With PBE0-D3(BJ)//ωB97X-D3(BJ), we obtain for gaseous Hf(NEtMe)4 (name: tetrakis(ethylmethylamido)hafnium (TEMAH)) (remark: not checked against measurements) a first vertical ionization energy of 6.93 eV and an IE_ad of 6.66 eV.

Calculations on the reaction of [WO(O2)2(OH)(H2O)]⁻ with H2O2 in water to give [WO(HO2)(O2)2(H2O)]⁻ and H2O (ligand, in any protonation state: peroxide) with ωB97M-V/SMD//B3LYP-D4 with 12 explicit outer waters plus a DLPNO-CCSD(T) correction found without them (remark: not checked against measurements, and ωB97M-V/SMD's mean absolute error on binding constants is 1.8 log units) yield a log K at 25 °C of -1.5.

Calculations on the gas-phase dissociation Zr(MeCp)2Me(OMe)⁺ → Zr(MeCp)Me(OMe) + MeCp⁺ with ωB97M-V//ωB97X-D3(BJ) (remark: not checked against measurements; a ground state's spin is unsure) yield an E_diss at 0 K of 4.56 eV.

Calculations on the gas-phase dissociative ionization e⁻ + Hf(OMe)4(PH3) → Hf(OMe)3(PH3)⁺ + OCH3 + 2 e⁻ with B2GP-PLYP-D3(BJ)//ωB97X-D3(BJ) (remark: not checked against measurements) yield a thermochemical reaction threshold ΔE(0 K) of 9.45 eV.

Calculations on a (001)-oriented TiO2/SnO2 superlattice in the rutile structure (alternating 3 and 3 cation planes, zero stress, space group Amm2, ideal rutile axes with a ≤ b) with DFT (LDA) (remark: not checked against measurements; undoped rutile TiO2 comes out much too soft) yield an average polar displacement of Ti along a of 0.053 Å, a mean Ti polar displacement along the b axis of 0.053 Å and a mean Ti polar displacement ⟨uc⟩ of 0.000 Å.

Calculations on Mo on Be's site in wurtzite BeO (P63mc) with hybrid DFT (HSE06) (remark: a further charge may be stable) yield a q_min (lowest stable charge state) of -4 e.

Calculations on the reaction RuO2* → RuO* + O* on Ru(0001) with rev-vdW-DF2 (remark: this method puts whole depositions too far uphill) yield a reaction energy for separately adsorbed reactants and products of -0.41 eV.

Calculations on a supported Au_2 cluster on bare m-HfO2(-111) (lowest-energy 3D or upright configuration) with r2SCAN+rVV10 yield a minimum Au–Au distance within the cluster of 2.47 Å, a shortest distance to a surface O atom of 2.09 Å, a Σq_Bader over the cluster atoms of -0.11 e, a sum of the Hirshfeld spin moments of the cluster atoms of 0.0 μB and an adhesion energy of the cluster to the support, without cluster relaxation energy (positive = attractive) of 1.82 eV.